{"formula": "Nb3As", "sg": "P42/n", "xc": "r²SCAN+rVV10", "formation energy [eV/atom]": -0.5}
{"formula": "RaSr7Ta32O88", "sg": "P312", "xc": "r2SCAN meta-GGA", "volume [Å³/atom]": 13}
{"formula": "Ho₃GeTe₂", "sg": "Fddd", "xc": "r²SCAN+rVV10", "shear modulus [GPa]": 45, "Young's modulus [GPa]": 111}
{"formula": "GaPb₁₁Cs₁₂Br₂₄Cl₁₂", "sg": "P1", "xc": "r2SCAN meta-GGA", "formation energy [eV/atom]": -1.6}
{"formula": "CaBa₂O₃", "sg": "P3̄m1", "case": "Co interstitial", "xc": "r2SCAN meta-GGA", "volume that one added Co atom takes up [Å³]": 30.4, "change of the cell's net moment with one Co atom added [μB]": 1.78}
{"formula": "GaBe₂CuTe₄", "sg": "I4̄", "xc": "HSE06 hybrid DFT", "computed least direct gap [eV]": 1.86, "computed band gap with spin-orbit coupling [eV]": 1.34}
{"formula": "Ga₂Mg₆La", "sg": "P4/mmm", "case": "C interstitial", "xc": "r2SCAN meta-GGA", "binding energy of one added C atom [eV]": -0.88, "volume that one added C atom takes up [Å³]": 2.8, "change of the cell's net moment with one C atom added [μB]": 0.00}
{"formula": "Sm₂BaTe₄", "sg": "Pnma", "xc": "r²SCAN+rVV10", "bulk modulus [GPa]": 41}
{"formula": "MoTlF₄", "sg": "C2/c", "xc": "r²SCAN+U", "elongation of the equilibrium shape": 1, "flatness of the equilibrium shape": 1.943, "share of the equilibrium shape on its main form of face [%]": 46, "mean surface energy of the equilibrium shape [J/m²]": 0.42, "formation energy of a 5 nm particle [eV per atom]": -2.486, "sphericity of the equilibrium shape": 0.84}
{"formula": "CoCN₂", "sg": "P6₃/mmc", "xc": "r2SCAN meta-GGA", "density [g/cm³]": 4.04, "energy above competing phases [meV/atom]": 109, "cohesive energy [eV/atom]": 5.38}
{"formula": "SrAl2Sb2O7", "sg": "R-3", "case": "(0001) surface", "xc": "r²SCAN+rVV10", "semilocal ionisation energy [eV]": 5.20, "semilocal electron affinity [eV]": 1.48}
{"formula": "Ga₅Sc₃O₁₂", "sg": "Ia3̄d", "case": "neutral vacancy on the Ga sublattice", "xc": "r2SCAN meta-GGA", "change of the net moment by a vacancy [μB]": 1}
{"formula": "η6-Cu5Sn4", "sg": "C2", "xc": "r2SCAN meta-GGA", "formation energy [eV/atom]": 0.0}
{"formula": "Zr₅SiSb₃", "sg": "P6₃/mcm", "case": "(0001) surface", "xc": "r2SCAN meta-GGA", "work function [eV]": 3.4}
{"formula": "Zr₃Se", "sg": "P4₂/n", "case": "(110) surface", "xc": "r2SCAN meta-GGA", "surface energy [J/m2]": 1.4}
{"formula": "PrBa₂SbO₆", "sg": "R3̄", "xc": "HSE06 hybrid DFT", "remark": "4f levels left out", "computed band gap [eV]": 5.7}
{"formula": "CdSnN2", "sg": "Pmc21", "case": "(010) surface", "xc": "r2SCAN meta-GGA", "surface energy [J/m2]": 0.9}
{"formula": "α-MoNa₂O₄", "case": "neutral vacancy on the Mo sublattice", "xc": "r2SCAN meta-GGA", "change of the net moment by a vacancy [μB]": 0.00}
{"formula": "In₃Ti₉O₂", "sg": "C2/m", "case": "(001) surface", "xc": "r2SCAN meta-GGA", "surface energy [J/m2]": 1.5}
{"formula": "Mg2GeN2", "sg": "P42/mbc", "case": "(210) surface", "xc": "GGA-PBEsol", "surface energy [J/m2]": 1.2}
{"formula": "Zr₂GeTe", "sg": "P6₃/mmc", "xc": "r2SCAN meta-GGA", "shear modulus [GPa]": 58, "Young's modulus [GPa]": 146}
{"formula": "TcMn4Ge3", "sg": "P-31m", "xc": "r2SCAN meta-GGA", "volume [Å³/atom]": 15}
{"formula": "Ni2Ga2Ge", "sg": "P-3m1", "case": "compare: mixture", "xc": "BEEF-vdW against the same mixture relaxed again", "energy in BEEF-vdW above the mixture of its competing phases [meV per atom]": 44}
{"formula": "CdAgZr", "sg": "P6₃/mmc", "xc": "r2SCAN meta-GGA", "formation energy [eV/atom]": -0.1}
{"formula": "Y10Sn3Te3", "sg": "P-62m", "xc": "r2SCAN meta-GGA", "formation energy [eV/atom]": -1.0}
{"formula": "RhNaSe₂", "sg": "R3̄m", "xc": "r²SCAN+rVV10", "shear modulus [GPa]": 33, "Young's modulus [GPa]": 85}
{"formula": "ordered LiSn₀.₅Si₀.₅S₂", "sg": "I4̄2m", "xc": "r2SCAN meta-GGA", "depth of the self-trapped hole's level [eV]": 1.18, "hole self-trapping energy [eV]": 0.23}
{"formula": "Ti₃N₂", "sg": "C2/m", "xc": "r2SCAN meta-GGA", "density [g/cm³]": 5.07, "energy above competing phases [meV/atom]": 20, "cohesive energy [eV/atom]": 6.38, "states at Fermi level [per eV per atom]": 0.38}
{"formula": "SnCa₃Se₄", "sg": "P4/mmm", "case": "start: r²SCAN", "xc": "G0W0@r²SCAN", "least direct gap by G0W0 from r2SCAN [eV]": 0.98, "excess of the least direct gap over the band gap by G0W0 from r2SCAN [eV]": 0.00}
{"formula": "GaZr₄C₂", "sg": "Cmcm", "case": "(130) surface", "xc": "r²SCAN+rVV10", "surface energy [J/m2]": 2.0}
{"formula": "Ni₂ZrSi₃", "sg": "I4/mmm", "xc": "GGA-PBEsol", "shear modulus [GPa]": 102, "Young's modulus [GPa]": 256}
{"formula": "Al₆La₄O₁₅", "sg": "C2/c", "case": "(201̄) surface", "xc": "r2SCAN meta-GGA", "surface energy [J/m2]": 1.3}